{"formula": "MnRh2Te4", "sg": "#227", "xc": "r²SCAN+rVV10", "mean net atomic charge of Mn from Bader analysis [e]": 0.86, "mean net atomic charge of Rh from Bader analysis [e]": -0.10, "mean net atomic charge of Te from Bader analysis [e]": -0.17}
{"formula": "CaCu3V4O12", "sg": "#148", "xc": "r²SCAN+U", "mean net atomic charge of Ca from Bader analysis [e]": 1.60, "mean net atomic charge of Cu from Bader analysis [e]": 1.18, "mean net atomic charge of V from Bader analysis [e]": 2.23, "mean net atomic charge of O from Bader analysis [e]": -1.17}
{"formula": "SrLa5P6", "sg": "C2/m", "xc": "r²SCAN+rVV10", "mean net atomic charge of Sr from Bader analysis [e]": 1.43, "mean net atomic charge of La from Bader analysis [e]": 1.71, "mean net atomic charge of P from Bader analysis [e]": -1.66}
{"formula": "Ca2CrWO6", "sg": "#2", "xc": "r²SCAN+U", "mean net atomic charge of Ca from Bader analysis [e]": 1.61, "mean net atomic charge of Cr from Bader analysis [e]": 1.90, "mean net atomic charge of W from Bader analysis [e]": 2.84, "mean net atomic charge of O from Bader analysis [e]": -1.33}
{"formula": "Zr3Ni2Ge4", "sg": "C2/m", "xc": "r2SCAN", "mean net atomic charge of Zr from Bader analysis [e]": 1.50, "mean net atomic charge of Ni from Bader analysis [e]": -0.47, "mean net atomic charge of Ge from Bader analysis [e]": -0.89}
{"formula": "Sr3Ag2In7", "sg": "#166", "xc": "r2SCAN", "mean net atomic charge of Sr from Bader analysis [e]": 1.32, "mean net atomic charge of Ag from Bader analysis [e]": -0.53, "mean net atomic charge of In from Bader analysis [e]": -0.42}
{"formula": "C26H26S2", "sg": "#2", "xc": "r²SCAN+rVV10", "mean net atomic charge of C from Bader analysis [e]": -0.02, "mean net atomic charge of H from Bader analysis [e]": 0.01, "mean net atomic charge of S from Bader analysis [e]": 0.16}
{"formula": "Li3CeY2Se6", "sg": "#12", "xc": "r2SCAN", "mean net atomic charge of Li from Bader analysis [e]": 0.91, "mean net atomic charge of Ce from Bader analysis [e]": 1.79, "mean net atomic charge of Y from Bader analysis [e]": 1.96, "mean net atomic charge of Se from Bader analysis [e]": -1.41}
{"formula": "Sc2ZrZn", "sg": "#99", "xc": "r2SCAN", "mean net atomic charge of Sc from Bader analysis [e]": 0.90, "mean net atomic charge of Zr from Bader analysis [e]": -0.27, "mean net atomic charge of Zn from Bader analysis [e]": -1.53}
{"formula": "Pt(NH3)2(OH)2Cl2", "sg": "#11", "xc": "r²SCAN+rVV10", "mean net atomic charge of N from Bader analysis [e]": -1.11, "mean net atomic charge of H from Bader analysis [e]": 0.50, "mean net atomic charge of Pt from Bader analysis [e]": 1.41, "mean net atomic charge of O from Bader analysis [e]": -1.08, "mean net atomic charge of Cl from Bader analysis [e]": -0.52}
{"formula": "Rb2Tl2CdF6", "sg": "#12", "xc": "r2SCAN", "mean net atomic charge of Rb from Bader analysis [e]": 0.89, "mean net atomic charge of Tl from Bader analysis [e]": 0.83, "mean net atomic charge of Cd from Bader analysis [e]": 1.46, "mean net atomic charge of F from Bader analysis [e]": -0.82}
{"formula": "rhombohedral Cr2Se3", "xc": "r2SCAN", "mean net atomic charge of Cr from Bader analysis [e]": 1.25, "mean net atomic charge of Se from Bader analysis [e]": -0.84}
{"formula": "C12H17BO4S", "sg": "#2", "xc": "r²SCAN+rVV10", "mean net atomic charge of C from Bader analysis [e]": 0.15, "mean net atomic charge of H from Bader analysis [e]": 0.04, "mean net atomic charge of B from Bader analysis [e]": 2.29, "mean net atomic charge of O from Bader analysis [e]": -1.25, "mean net atomic charge of S from Bader analysis [e]": 0.27}
{"formula": "SO2", "sg": "Aea2", "xc": "r²SCAN+rVV10", "mean net atomic charge of S from Bader analysis [e]": 2.51, "mean net atomic charge of O from Bader analysis [e]": -1.25}
{"formula": "K4Ce3PuS8", "sg": "R-3m", "xc": "r²SCAN+rVV10", "mean net atomic charge of K from Bader analysis [e]": 0.81, "mean net atomic charge of Ce from Bader analysis [e]": 1.88, "mean net atomic charge of Pu from Bader analysis [e]": 1.84, "mean net atomic charge of S from Bader analysis [e]": -1.34}
{"formula": "Ba8Ir2Au", "sg": "#12", "xc": "r2SCAN", "mean net atomic charge of Ba from Bader analysis [e]": 0.73, "mean net atomic charge of Ir from Bader analysis [e]": -2.05, "mean net atomic charge of Au from Bader analysis [e]": -1.70}